Calculated properties

At the r2SCAN with spin–orbit coupling level, n-type conduction in Ba2SrSnO in Imma, No. 74 (remark: The undoped crystal's own electrons and holes change the coefficient by 10 μV/K or more up to 10¹⁹ per cm³ at 300 K, up to 10²⁰ at 600 K and up to 10²⁰ at 900 K, and the second set's often at heavier doping and lower temperature too. Those values, of which some even have their sign reversed, hang on the overlap, and on giving electrons and holes the same relaxation time. r2SCAN can close a real gap. HSE06 gives these bands no gap) shows a S at carrier concentration 1e+18 cm⁻³ and T = 600 K of 3 uV/K, a S at carrier concentration 1e+19 cm⁻³ and T = 600 K of -23 uV/K, a S at carrier concentration 1e+20 cm⁻³ and T = 600 K of -100 uV/K and a S at carrier concentration 1e+21 cm⁻³ and T = 600 K of -69 uV/K.

At the r²SCAN level, spinel manganese thiochromite (calculated at 600 K) shows a 50% thermal conductivity accumulation frequency of 63 cm-1 and a 90% thermal conductivity accumulation frequency of 162 cm-1.

At the r²SCAN level, BaSc3(BO3)4 in R32, No. 155 shows an average self-force constant of Ba of 114 N/m, an average self-force constant of Sc of 176 N/m, an average self-force constant of B of 557 N/m and an average self-force constant of O of 293 N/m.

According to r²SCAN, strontium nitride bromide in R-3m, No. 166 has a gravimetric heat capacity at constant volume (298 K) of 0.346 kJ/(kg K).

At the HSE06 with spin–orbit coupling level, hole carriers in Bi3CuS5 in C2/m, No. 12 shows a S at carrier concentration 1e+18 cm⁻³ and T = 900 K of -25 uV/K, a S at carrier concentration 1e+19 cm⁻³ and T = 900 K of 121 uV/K, a S at carrier concentration 1e+20 cm⁻³ and T = 900 K of 236 uV/K and a S at carrier concentration 1e+21 cm⁻³ and T = 900 K of 108 uV/K.

According to r²SCAN, arsenic pentaselenide in Fdd2, No. 43 has a Kurtz–Perry effective second-harmonic generation coefficient dKP of 24.3 pm/V, a d_max for E(2ω) ∥ E(ω) of 33.3 pm/V and a Miller δ of 0.156 pm/V.

According to r2SCAN+rVV10, ordered FeSe0.5S0.5 in P4mm, No. 99 has a gravimetric heat capacity at constant volume (298 K) of 0.409 kJ/(kg K).

According to r²SCAN, ordered Mg0.75Cd0.125Zn0.125O in P4/mmm, No. 123 (calculated at 300 K) has a phonon thermal conductivity of 11 W m-1 K-1, an isotopically pure κph of 12 W m-1 K-1, a phonon thermal conductivity for a grain size of 100 nm of 6.1 W m-1 K-1, a lattice thermal diffusivity of 3.4 mm²/s, a constant-volume volumetric heat capacity ρc_v of 3.28 MJ/(m³ K) and a heat-capacity-weighted anharmonic linewidth-to-frequency ratio in percent of 2.1.

At the r²SCAN level, LiNb3O8 in Cm (at 300 K) shows a median vg (heat carriers, highest-κ direction) of 2.8 km/s and a median lifetime of heat-carrying phonons along the direction of highest thermal conductivity of 3.8 ps.

According to r2SCAN with spin–orbit coupling, hole carriers in Ti3SnO7 in P21/m, No. 11 has a S at carrier concentration 1e+18 cm⁻³ and T = 300 K of 691 uV/K, a S at carrier concentration 1e+19 cm⁻³ and T = 300 K of 493 uV/K, a S at carrier concentration 1e+20 cm⁻³ and T = 300 K of 296 uV/K and a S at carrier concentration 1e+21 cm⁻³ and T = 300 K of 110 uV/K.

At the r2SCAN with spin–orbit coupling level, n-type conduction in ordered Mg0.5Zn0.5SiAs2 in I-4, No. 82 shows a maximum power factor per unit relaxation time (PF/τ) for Seebeck magnitudes ≥ 100 μV/K at room temperature of 13 ×10¹⁰ W/(m K² s).

According to r²SCAN, Sr2Cu3O5 in Cmmm, No. 65 (calculated at 300 K) has a cubic anharmonicity of the forces at classical thermal amplitudes as a percentage of the harmonic term of 19, a % of heat-carrying phonon scattering from 4ph processes of 6 and a percentage of lattice thermal conductivity from wave-like tunnelling of 6.